formula	space group	system	method	remark	result
gas-phase dissociative ionization e⁻ + CoCp(C4H6) → Co(C4H6)⁺ + Cp + 2 e⁻	-	ligand: butadiene	r2SCAN-D4//ωB97X-D3(BJ)	not checked against measurements	thermochemical threshold Eth(0 K) 10.80 eV
O-precovered Ru(0001) (0.25 ML, hcp sites, 2×2)	-	S atom (bonded to 2 O, and to 2 Ru of the surface) of intact adsorbed SO2, θ = 0.99 nm⁻²	RPBE ΔSCF on r2SCAN+rVV10 geometries	-	binding energy of the S 2p3/2 photoemission line (zero at the Fermi level, calibrated using one measured line) 164.84 eV
monoclinic ZrO2	P21/c	Ir on Zr's site, net spin 4 μB at charge +3 and 3 μB at charge +2	HSE06	the spin is unsure; such values missed their lab check	effective vibrational energy ħΩ of the charge +3 state along the +3/+2 configuration coordinate 33 meV; ΔE_rel at q = +2, initial geometry q = +3 1.19 eV; Huang-Rhys parameter for charge state +2, from the relaxed geometry of charge state +3 28; effective vibrational energy ħΩ of the charge +2 state along the +3/+2 configuration coordinate 37 meV; emission FWHM at 0 K for electron capture in charge state +3 0.55 eV
O-transfer channel of the gas-phase RhH(PF3)3 + N2O reaction leading to RhH(O)(PF3)3 + N2	-	-	PW6B95-D3(BJ)//ωB97X-D3(BJ)	the same calculation in ωB97M-V missed its lab check on activation energies; a far lower saddle may exist	enthalpy of the transition state at 298 K relative to the separated reactants for step 1 of 2 on the triplet pathway 201.4 kJ mol⁻¹
(101) surface of α-cristobalite SiO2 with a single-silanol density of 4.9 nm⁻²	-	N atom (in C8H23N4Ta; bonded to 2 C and Ta) of the adsorbed product of the step O-Ta(NMe2)4* + H → O-Ta(NMe2)3(NMeCH2)* + H2 (earlier: Ta(NMe2)5 binds at O-H and loses NMe2 as HNMe2), θ = 0.61 nm⁻²	HSE06 ΔSCF on r2SCAN+rVV10 geometries	not checked against measurements; the product may have lower forms	N 1s core-level shift vs. N bonded to 2 C and Ta in gas-phase Ta(NMe2)5, averaged over 5 such atoms 1.00 eV
Ar at the Σ9 (114)[1-10] symmetric tilt grain boundary in bcc Mo	-	one solute atom per 0.84 nm²	r2SCAN	this method missed its lab check	solute binding energy at the most stable site relative to a substitutional site in bulk Mo, negative if bound -2.71 eV
wurtzite GaN	P63mc	O_N–Fe_Ga, charge 0, spin 2, about Cs symmetry, nucleus: Fe with 3 N at 1.98 to 2.07 Å and 1 O at 2.20 Å, part of the defect and with the most spin	r2SCAN on HSE06 geometries	transition-metal guests' couplings missed their lab check; the orbital term is left out, and may be large	⁵⁷Fe Fermi contact coupling -7.02 MHz; ⁵⁷Fe dipolar hyperfine parameter A_dip (A∥ = A_iso + 2A_dip) 5.38 MHz
4H-SiC	P63mc	As on Si's site next to a vacancy of Si, on the hexagonal site of Si and the quasi-cubic site of Si, net spin 3 μB at charge 0 and 2 μB at charge -1, in a metastable form at charge -1	HISS	the same atoms are lower as another defect; the spin is unsure; such values missed their lab check	vertical photoluminescence energy for electron capture at charge 0 1.04 eV; vertical absorption energy for exciting an electron from the defect at charge -1 to the conduction band 1.82 eV; classical (Franck-Condon) emission energy for radiative hole capture at charge -1 1.86 eV; vertical photoionisation energy for hole release from charge state 0 2.64 eV